First-principles data

a-Al<sub>2</sub>O<sub>3</sub> with a surface OH coverage of 7.2 per nm², reaction MoCl5 → MoCl4* + Cl* at a full inhibitor layer of dichlorodimethylsilane (bound by SiMe2Cl2 + H* → SiC2H6Cl* + HCl; 3.6 per nm²), 1.11 nm² supercell by rev-vdW-DF2//r2SCAN+rVV10 (remark: not checked against measurements; a surface atom is drawn up, over an unknown barrier; an inhibitor lifts off the surface, over an unknown barrier; includes a rearrangement of the surface; one patch of a glass that a learned potential made; other bonds change too; the slab has a lower form; the top may be a constrained point on the way into the layer) → apparent activation energy relative to the separated reactants 2.84 eV, E<sub>TS</sub>(inhibited) − E<sub>TS</sub>(uninhibited), each at its best site 4.25 eV
a-SiO<sub>2</sub> with a surface OH coverage of 4.1 per nm², reaction O-H* + MoCl5 → O-MoCl4* + HCl at a full inhibitor layer of bis(dimethylamino)dimethylsilane (bound by SiMe2(NMe2)2 + H* → SiC4H12N* + C2H7N; 2.1 per nm²), 1.45 nm² supercell by optB88-vdW//r2SCAN+rVV10 (remark: not checked against measurements; one patch of a glass that a learned potential made; the slab has a lower form) → apparent activation energy relative to the separated reactants 0.13 eV, energy barrier with respect to the adsorbed state 1.16 eV, E<sub>TS</sub>(inhibited) − E<sub>TS</sub>(uninhibited), each at its best site 0.75 eV, reaction energy from the separated reactants to the adsorbed products 0.07 eV, ΔE<sub>rxn</sub> (separated reactants → separated products) 0.10 eV
clean W(110), reaction HfI4 → HfI3* + I* at a full inhibitor layer of acetylacetone (enol) (bound by Hacac → C5H7O2* + ½ H2; 2.7 per nm²), 1.48 nm² supercell by r2SCAN+rVV10 (remark: not checked against measurements; from a constrained structure, not a true saddle) → apparent activation energy relative to the separated reactants 0.94 eV, energy barrier with respect to the adsorbed state 1.51 eV, E<sub>TS</sub>(inhibited) − E<sub>TS</sub>(uninhibited), each at its best site 6.14 eV
clean Ru(0001), reaction [C5H9O2]* + Hf(NMe2)4 → NMe2* + [C5H9O2]Hf(NMe2)3* (Hf(NMe2)4 = tetrakis(dimethylamido)hafnium) at a full inhibitor layer of pivalic acid (bound by tBuCOOH → C5H9O2* + ½ H2; 3.8 per nm²), 1.57 nm² supercell by rev-vdW-DF2//r2SCAN+rVV10 (remark: not checked against measurements) → apparent activation energy relative to the separated reactants 2.03 eV, energy barrier with respect to the adsorbed state 2.61 eV
β-Si3N4(0001) with 6.0 OH and 6.0 NH per nm², reaction Mo(C6H6)2 → Mo(C6H6)* + C6H6, 1.50 nm² cell by r2SCAN+rVV10 (remark: this method missed its lab check on barriers; a lower path may exist; a structure isn't fully relaxed; from a constrained structure, not a true saddle; the slab has a lower form) → apparent activation energy relative to the separated reactants 2.21 eV
a-HfO<sub>2</sub> with a surface OH coverage of 6.7 per nm², reaction O-H* + Hf(OtBu)4 → O-Hf(OtBu)3* + tBuOH (Hf(OtBu)4 = tetrakis(tert-butoxo)hafnium) at a full inhibitor layer of (dimethylamino)trimethylsilane (bound by SiMe3(NMe2) + H* → SiC3H9* + C2H7N; 2.5 per nm²), less one molecule per cell,, 1.19 nm² supercell by r2SCAN+rVV10 (remark: not checked against measurements; one patch of a glass that a learned potential made) → apparent activation energy relative to the separated reactants 0.26 eV, E<sub>TS</sub>(inhibited) − E<sub>TS</sub>(uninhibited), each at its best site 2.34 eV, reaction energy from the separated reactants to the adsorbed products 0.02 eV, ΔE<sub>rxn</sub> (separated reactants → separated products) -0.33 eV